r²SCAN+rVV10 predicts that the reaction O-H* + VOCl3 → O-VOCl2* + HCl (first ligand exchange) on α-cristobalite SiO₂(101) with single silanols (one OH per surface Si) at 4.9 per nm² (1.63 nm² cell) (remark: not checked against measurements) has an adsorption energy before reaction (negative if bound) of -0.52 eV, a reaction energy (from the separated reactants to the separated products) of -0.03 eV, a reaction energy (from the separated reactants to the separated products, at the best site found) of -0.22 eV, a reaction energy (from the separated reactants to the adsorbed products, before desorption) of -0.51 eV and a desorption energy of the gaseous product of 0.49 eV.

PBEsol ΔSCF on HSE06 geometries predicts that an O atom (bonded to 3 Al at 1.73 to 1.82 Å; 4.6 Å from the defect's centre; 4.2 Å into the amorphous Al2O3 from the interface) at an O vacancy (charge 0; 3.3 Å into the amorphous Al2O3 from the interface) in a stack of overlayer of Al₂O₃ on (001)-oriented In₀.₅Ga₀.₅As terminated by cations (remark: atoms' shifts narrowly missed their lab check; one small model of the interface; the alloy is an ordered stand-in) has a core-level O 1s binding-energy shift (relative to the mean line inside the amorphous Al2O3 without the defect) of -0.07 eV, an initial-state part of the O 1s shift (relative to the mean line inside the amorphous Al2O3 without the defect) of -0.11 eV and a final-state (screening) part of the O 1s shift (relative to the mean line inside the amorphous Al2O3 without the defect) of 0.04 eV.

LAK + Boltzmann transport with a constant mean free path gives La₇Os₄C₉ in C2/m (r2SCAN structure, axes b < c < a) (remark: not checked against measurements) a transverse orbital magnetoresistance Δρ/ρ (averaged over three axes, with field times mean free path at 100 T nm) of 1.9 %, a transverse orbital magnetoresistance Δρ/ρ (averaged over three axes, with field times mean free path at 1000 T nm) of 46 %, a longitudinal orbital magnetoresistance Δρ/ρ (averaged over three axes, with field times mean free path at 100 T nm) of 1.0 % and a longitudinal orbital magnetoresistance Δρ/ρ (averaged over three axes, with field times mean free path at 1000 T nm) of 30 %.

B3LYP-D4/C-PCM predicts that the second intermediate in the aqueous cleavage of the Si-N bond of Si(NH2)2F-NHSiH3 (a cluster model of silicon nitride) by acid hydrolysis with H3O⁺ (4 further explicit waters, etchant at 1 mol/L, associative path; at this point: adduct) (remark: a structure keeps a stray imaginary mode) has a Si-N distance (bond to the leaving group) of 1.729 Å, a Si-O distance (new bond) of 1.703 Å and an angle between the new bond and the bond to the leaving group of 118 degrees.

r²SCAN+rVV10 predicts that the reaction MoO2(acac)2 → C10H13MoO6* + H* (by C-H scission; MoO2(acac)2 = bis(acetylacetonato)dioxomolybdenum) on bare (110) face of tungsten (1.48 nm² cell) (remark: this method missed its lab check on barriers; other bonds change too) has a transition-state energy (relative to the separated reactants) of -6.31 eV and a largest barrier from a minimum on the path itself of 0.27 eV.

scalar-relativistic PBE0 predicts that an isolated pair of neutral O and Pb atoms (lowest electronic state found, relative to the separate atoms) (remark: not checked against measurements) has an interaction energy (0.5 Å apart) of 1040.8 eV, an interaction energy (0.6 Å apart) of 581.4 eV, an interaction energy (0.7 Å apart) of 338.6 eV and an interaction energy (0.8 Å apart) of 204.2 eV.

r2SCAN gives an In atom (bonded to 5 O; to 4 O without the defect; 3.82 Å from the defect) at interstitial H (charge -1; as H on metal; nearest metals Ga at 1.6 Å, Ga at 2.0 Å, Ga at 2.8 Å, Zn at 3.3 Å and In at 3.4 Å) in InGaZnO₄ in a low-density amorphous state at 4.75 g/cm³ (remark: such values missed their lab check, which had only other elements; a learned potential made the glass; usually not the lowest form at this charge) a quadrupole coupling C_Q of ¹¹⁵In of 259 MHz and a field-gradient asymmetry η of 0.36.

transition-state theory on r²SCAN+rVV10 predicts that the reaction Mo(cht)(CO)3 → Mo(cht)(CO)3* (between the inhibitors; Mo(cht)(CO)3 = tricarbonyl(cycloheptatriene)molybdenum) at a full inhibitor layer of trimethoxy(propyl)silane (bound by Si(nPr)(OMe)3 → SiC5H13O2* + CH2O* + ½ H2; 2.0 per nm²) on bare (110) face of molybdenum (1.54 nm² cell, gas at 10 Pa) (remark: not checked against measurements; from a constrained structure, not a true saddle; the inhibitors move aside, over an unknown barrier; the top may be a constrained point on the way into the layer; with estimated vibrations) has a Arrhenius activation energy of the reaction from the adsorbed state (250 °C) of 0.70 eV, a log10 of the prefactor of the reaction from the adsorbed state in s⁻¹ (250 °C) of 9.7, a log10 of the rate constant of the reaction from the adsorbed state in s⁻¹ (250 °C) of 3.0, a log10 of the reverse rate constant in s⁻¹ (250 °C) of -13.8 and a log10 of the reaction probability per collision (250 °C) of -8.6.